Relaxed structures from a DFT study of interstitial Al in AlN (P63mc)

They can include metastable forms, forms that only their symmetry keeps from distorting, and reference structures, such as a clean host or a free molecule. Many lattices were held, and may come from another functional. Learned potentials proposed many of the starting structures, and made any amorphous part.

A supercell with the defect (37 Al and 36 N atoms, charge +3), relaxed in r2SCAN:
73
Lattice="-7.7678 -2.6908 -4.9789 7.7678 2.6908 -4.9789 4.6607 -8.0725 4.9789" pbc="T T T"
N 1.564 -0.915 -8.066
N -1.538 -0.911 -7.921
Al 0.044 -1.832 -7.434
N 4.71 1.032 -5.671
N -1.529 -4.486 -5.602
N 4.629 -4.505 -5.6
N 3.116 -1.77 -5.586
N 1.55 -4.476 -5.545
N -3.142 -1.832 -5.54
N 0.012 -1.799 -5.545
Al -1.571 -0.997 -5.052
Al 4.628 -6.288 -4.986
Al -3.116 -3.66 -5.028
Al 0 -3.581 -4.965
Al 3.105 -3.565 -4.992
Al 1.561 -0.9 -4.971
Al 4.667 -0.877 -5.017
Al 1.573 -6.163 -4.799
Al 6.324 1.752 -4.796
N -1.519 -6.291 -3.122
N 7.793 -6.268 -3.077
N -3.115 -3.708 -3.133
N -0.023 -3.554 -3.071
N 3.071 -3.571 -3.1
N 6.12 -3.531 -3.147
N 1.521 -0.88 -3.078
N 4.646 -0.86 -3.122
N 7.783 -0.926 -3.072
N 4.657 -6.278 -3.049
N -1.648 -0.852 -3.046
N 1.549 -6.26 -2.947
Al 7.577 -4.442 -2.651
Al -3.158 -1.984 -2.652
Al -3.093 -7.169 -2.516
Al -0.018 -7.188 -2.465
Al 6.219 -7.205 -2.516
Al -4.681 -4.544 -2.501
Al -1.532 -4.511 -2.509
Al 4.607 -4.454 -2.531
Al 1.532 -4.427 -2.456
Al -0.016 -1.772 -2.452
Al 3.088 -1.782 -2.519
Al 6.194 -1.757 -2.517
Al 9.326 -1.828 -2.459
Al 4.645 0.882 -2.457
Al 3.122 -7.167 -2.435
Al 9.581 -5.235 -1.583
N 7.905 -4.521 -0.689
N -1.584 -9.871 -0.583
N -0.051 -7.187 -0.57
N 6.268 -7.192 -0.633
N -1.559 -4.463 -0.617
N 1.552 -4.478 -0.568
N 4.701 -4.434 -0.647
N 0.005 -1.799 -0.56
N 3.097 -1.812 -0.624
N 3.132 -7.161 -0.406
N 10.8 -4.528 -0.426
Al -1.621 -6.256 -0.056
Al 1.457 -6.248 -0.076
Al 4.815 -6.189 -0.127
Al -0.033 -8.985 -0.02
Al 7.749 -6.311 0.046
Al 0.001 -3.592 0.013
Al 3.116 -3.589 -0.008
Al 6.253 -3.568 -0.039
Al 1.57 -0.911 -0.006
Al 3.245 -7.098 1.602
N 4.782 -6.218 1.78
N 1.543 -6.392 1.933
N 7.786 -6.278 1.911
N 3.097 -3.641 1.889
Al 6.222 -7.179 2.499

A supercell with the defect (37 Al and 36 N atoms, charge +3), relaxed in HSE06:
73
Lattice="-7.7678 -2.6908 -4.9789 7.7678 2.6908 -4.9789 4.6607 -8.0725 4.9789" pbc="T T T"
N 1.565 -0.915 -8.067
N -1.538 -0.911 -7.92
Al 0.045 -1.832 -7.434
N 4.71 1.033 -5.672
N -1.529 -4.486 -5.602
N 4.629 -4.504 -5.6
N 3.116 -1.77 -5.586
N 1.549 -4.476 -5.545
N -3.142 -1.832 -5.538
N 0.012 -1.798 -5.545
Al -1.572 -0.996 -5.053
Al 4.629 -6.288 -4.987
Al -3.116 -3.661 -5.028
Al 0 -3.581 -4.965
Al 3.105 -3.565 -4.992
Al 1.56 -0.9 -4.971
Al 4.666 -0.877 -5.017
Al 1.573 -6.163 -4.799
Al 6.323 1.752 -4.795
N -1.518 -6.291 -3.122
N 7.794 -6.267 -3.075
N -3.115 -3.708 -3.133
N -0.023 -3.554 -3.07
N 3.071 -3.572 -3.101
N 6.12 -3.531 -3.147
N 1.52 -0.88 -3.078
N 4.645 -0.86 -3.122
N 7.784 -0.926 -3.072
N 4.657 -6.278 -3.049
N -1.649 -0.85 -3.043
N 1.549 -6.26 -2.945
Al 7.577 -4.442 -2.651
Al -3.158 -1.985 -2.653
Al -3.093 -7.168 -2.517
Al -0.019 -7.188 -2.465
Al 6.22 -7.205 -2.517
Al -4.682 -4.545 -2.502
Al -1.532 -4.511 -2.509
Al 4.607 -4.454 -2.532
Al 1.532 -4.427 -2.456
Al -0.017 -1.772 -2.452
Al 3.088 -1.782 -2.519
Al 6.194 -1.756 -2.517
Al 9.325 -1.83 -2.459
Al 4.645 0.882 -2.456
Al 3.122 -7.167 -2.438
Al 9.581 -5.235 -1.584
N 7.906 -4.522 -0.689
N -1.584 -9.871 -0.583
N -0.051 -7.187 -0.569
N 6.269 -7.192 -0.633
N -1.56 -4.462 -0.617
N 1.551 -4.479 -0.567
N 4.701 -4.434 -0.648
N 0.005 -1.799 -0.559
N 3.097 -1.813 -0.624
N 3.132 -7.161 -0.405
N 10.8 -4.528 -0.426
Al -1.622 -6.256 -0.057
Al 1.457 -6.249 -0.077
Al 4.815 -6.188 -0.129
Al -0.033 -8.985 -0.019
Al 7.75 -6.311 0.045
Al 0.001 -3.592 0.013
Al 3.116 -3.589 -0.008
Al 6.252 -3.567 -0.039
Al 1.57 -0.911 -0.007
Al 3.247 -7.097 1.604
N 4.783 -6.217 1.779
N 1.545 -6.394 1.936
N 7.787 -6.278 1.911
N 3.097 -3.642 1.889
Al 6.223 -7.179 2.499

A supercell with the defect (37 Al and 36 N atoms, charge +3), relaxed in PBEsol:
73
Lattice="-7.7678 -2.6908 -4.9789 7.7678 2.6908 -4.9789 4.6607 -8.0725 4.9789" pbc="T T T"
N 1.566 -0.915 -8.068
N -1.537 -0.909 -7.914
Al 0.047 -1.832 -7.433
N 4.711 1.028 -5.672
N -1.527 -4.486 -5.605
N 4.628 -4.505 -5.601
N 3.116 -1.769 -5.586
N 1.549 -4.476 -5.547
N -3.143 -1.835 -5.533
N 0.014 -1.798 -5.544
Al 4.626 -6.288 -4.988
Al -3.115 -3.666 -5.032
Al 0 -3.581 -4.967
Al 3.104 -3.564 -4.995
Al -1.571 -0.995 -5.049
Al 1.56 -0.899 -4.97
Al 4.666 -0.87 -5.02
Al 1.572 -6.164 -4.799
Al 6.322 1.752 -4.795
N 6.11 -3.523 -3.151
N -1.515 -6.292 -3.123
N 4.658 -6.277 -3.05
N 7.8 -6.264 -3.069
N -3.115 -3.722 -3.137
N -0.024 -3.552 -3.071
N 3.067 -3.571 -3.103
N 1.519 -0.879 -3.077
N 4.643 -0.857 -3.124
N 7.784 -0.926 -3.073
N -1.65 -0.854 -3.043
N 1.551 -6.261 -2.941
Al 7.568 -4.436 -2.654
Al -3.156 -1.996 -2.658
Al -3.09 -7.165 -2.517
Al -0.017 -7.188 -2.462
Al 6.222 -7.204 -2.519
Al -4.684 -4.549 -2.501
Al -1.529 -4.513 -2.51
Al 4.603 -4.454 -2.534
Al 1.53 -4.426 -2.456
Al -0.019 -1.77 -2.453
Al 3.087 -1.781 -2.522
Al 6.192 -1.752 -2.519
Al 9.324 -1.834 -2.461
Al 4.646 0.882 -2.452
Al 3.124 -7.166 -2.428
Al 9.568 -5.243 -1.593
N 7.901 -4.52 -0.688
N -1.583 -9.871 -0.578
N -0.053 -7.187 -0.564
N 6.27 -7.195 -0.635
N -1.559 -4.46 -0.619
N 1.553 -4.478 -0.567
N 4.701 -4.43 -0.649
N 0.005 -1.799 -0.56
N 3.096 -1.815 -0.628
N 3.134 -7.16 -0.403
N 10.801 -4.528 -0.439
Al -1.624 -6.253 -0.06
Al 1.459 -6.25 -0.073
Al 4.815 -6.188 -0.132
Al -0.032 -8.984 -0.014
Al 7.749 -6.313 0.048
Al 0.001 -3.591 0.012
Al 3.117 -3.59 -0.008
Al 6.259 -3.57 -0.042
Al 1.571 -0.912 -0.008
Al 3.253 -7.093 1.622
N 4.795 -6.212 1.78
N 1.54 -6.394 1.936
N 7.789 -6.278 1.915
N 3.096 -3.646 1.888
Al 6.227 -7.178 2.504

A supercell with the defect (37 Al and 36 N atoms, charge +3), relaxed in RPBE:
73
Lattice="-7.7678 -2.6908 -4.9789 7.7678 2.6908 -4.9789 4.6607 -8.0725 4.9789" pbc="T T T"
N 1.566 -0.915 -8.068
N -1.537 -0.908 -7.916
Al 0.047 -1.832 -7.434
N 4.71 1.023 -5.669
N -1.526 -4.487 -5.604
N 4.628 -4.505 -5.601
N 3.117 -1.769 -5.585
N 1.549 -4.475 -5.547
N -3.143 -1.834 -5.533
N 0.014 -1.798 -5.544
Al 4.628 -6.287 -4.99
Al -3.115 -3.665 -5.032
Al 0 -3.581 -4.967
Al 3.104 -3.564 -4.995
Al -1.57 -0.994 -5.05
Al 1.56 -0.9 -4.97
Al 4.666 -0.871 -5.019
Al 1.573 -6.164 -4.8
Al 6.323 1.753 -4.796
N 6.109 -3.523 -3.151
N -1.515 -6.291 -3.123
N 4.658 -6.277 -3.052
N 7.798 -6.265 -3.069
N -3.115 -3.723 -3.137
N -0.023 -3.552 -3.071
N 3.067 -3.571 -3.103
N 1.519 -0.879 -3.077
N 4.643 -0.857 -3.123
N 7.784 -0.925 -3.073
N -1.647 -0.857 -3.043
N 1.552 -6.261 -2.942
Al 7.567 -4.435 -2.655
Al -3.156 -1.997 -2.659
Al -3.091 -7.164 -2.517
Al -0.017 -7.188 -2.462
Al 6.221 -7.204 -2.519
Al -4.684 -4.549 -2.501
Al -1.529 -4.513 -2.51
Al 4.602 -4.454 -2.534
Al 1.531 -4.426 -2.456
Al -0.018 -1.771 -2.453
Al 3.088 -1.781 -2.522
Al 6.192 -1.751 -2.519
Al 9.324 -1.832 -2.461
Al 4.647 0.882 -2.453
Al 3.124 -7.165 -2.428
Al 9.565 -5.245 -1.592
N 7.897 -4.519 -0.685
N -1.583 -9.871 -0.578
N -0.053 -7.187 -0.564
N 6.269 -7.195 -0.634
N -1.559 -4.46 -0.619
N 1.553 -4.477 -0.567
N 4.7 -4.43 -0.648
N 0.006 -1.799 -0.561
N 3.096 -1.814 -0.627
N 3.134 -7.16 -0.407
N 10.804 -4.526 -0.446
Al -1.624 -6.253 -0.061
Al 1.46 -6.249 -0.073
Al 4.814 -6.189 -0.13
Al -0.032 -8.984 -0.016
Al 7.747 -6.313 0.05
Al 0.001 -3.591 0.012
Al 3.117 -3.59 -0.009
Al 6.258 -3.57 -0.041
Al 1.572 -0.912 -0.008
Al 3.253 -7.093 1.628
N 4.794 -6.213 1.784
N 1.539 -6.389 1.935
N 7.79 -6.278 1.916
N 3.096 -3.646 1.888
Al 6.227 -7.179 2.504
